Calculated properties

[PBEsol on HSE06 geometries] diamond-cubic Ge (space group Fd-3m), substitutional cadmium atom, at the measured lattice, charge 0, spin 1, about C3v symmetry, nucleus: Ge with 3 Ge at 2.41 to 2.44 Å and 1 Cd at 2.57 Å, with the most spin, mean of 3 alike (remark: probably depends on the cell's size; sensitive to the k-mesh): site spin magnetisation (Voronoi-cell integration) = 0.117 electrons
[r2SCAN+rVV10] Ag(111) surface carrying 6.9 adsorbed fluorine atoms per nm², with no termination before adsorption, surface area of 0.86 nm² per cell (remark: from a provisional projection): mean fluorine–silver ICOHP for added fluorine bound to 3 silver atoms in a face-centered cubic hollow site = -0.90 eV, mean fluorine–silver bond order from ICOBI for added fluorine bound to 3 silver atoms in a face-centered cubic hollow site = 0.12
[r2SCAN+rVV10] hydroxylated m-HfO2(-111) with 2.3 terminal and 2.3 bridging OH groups per nm², band of the antisymmetric Hf-O stretch of O bonded to two Hf (mixed with the bend of OH bonded to two Hf; one mode per cell) at the reacting site after the step O-H* + HfCp2Cl2 → O-Hf(C5H5)2Cl* + HCl, in-plane cell area of 1.3 nm² (remark: not checked against measurements; the product may have lower forms): absolute IR intensity A per cell (E-field perpendicular to the surface) = 130 km/mol
[DFT (r2SCAN)] Ca-Zr co-doped wurtzite AlN with 16.7% Ca and 16.7% Zr on the cation sites, (0001) thin film, in-plane biaxial strain -3%, one Al32Ca8Zr8N48 quasirandom supercell, homogeneous ferroelectric switching along the path through the planar h-BN-like configuration (remark: not checked against measurements): total energy change on polarization reversal with the dopant configuration frozen = -14.2 meV per formula unit, spontaneous polarization P_s (half the switched charge along c) = 127.9 μC cm⁻²
[HISS] interstitial Ti near the interface of SiO2 on Si(001) (model 2), 1.0 Å into the Si from interface 1, bonded to 3 O + 1 Si at charge +2, bonded to 3 O + 1 Si at charge -1 (remark: one site in one model; one charge is only metastable): thermodynamic charge-state transition energy (+1/0) from the top of the silicon valence band = 1.53 eV
[r2SCAN+rVV10] Ni_1 on clean MgO(100) (remark: this method missed its lab check on metal adatoms): energy of adsorption from the free atom (negative for stable adsorption) = -1.532 eV
[binary-encounter-Bethe (BEB) theory on G0W0 levels//ωB97X-D3(BJ)] gaseous IrCp(NMe3), name: (cyclopentadienyl)(trimethylamine)iridium (remark: not checked against measurements): Maxwellian-averaged ionization rate coefficient at an electron temperature of 2 eV = 4.8e-15 m³/s, Maxwellian-averaged ionization rate coefficient at an electron temperature of 3 eV = 2e-14 m³/s, Maxwellian-averaged ionization rate coefficient at an electron temperature of 5 eV = 8.2e-14 m³/s, Maxwellian-averaged ionization rate coefficient at an electron temperature of 10 eV = 3.1e-13 m³/s
[optB88-vdW//rev-vdW-DF2] SiH2Cl adsorbed on Si-terminated Mo3Si(110) precovered with 7.4 Br per nm², in-plane cell area 1.35 nm² (remark: the same calculation in rev-vdW-DF2 missed its lab check on clean surfaces): energy of formation from SiH4(g), HCl(g) and H2(g) = -0.37 eV, change in adsorbate binding energy from the clean surface (positive = weakened, negative = strengthened) = 1.56 eV